[HSE06 + spin-orbit coupling] junction between In0.125Ga0.875As0.625P0.375 and AlAs1−xPx (x = 0.25), (001) orientation, at the in-plane lattice constant of GaAs: CBM of AlAs0.75P0.25 relative to In0.125Ga0.875As0.625P0.375 = -0.088 eV, VBM of In0.125Ga0.875As0.625P0.375 relative to AlAs0.75P0.25 = 0.543 eV, calculated band gap E_g of In0.125Ga0.875As0.625P0.375 = 1.486 eV, calculated band gap E_g of AlAs0.75P0.25 = 1.941 eV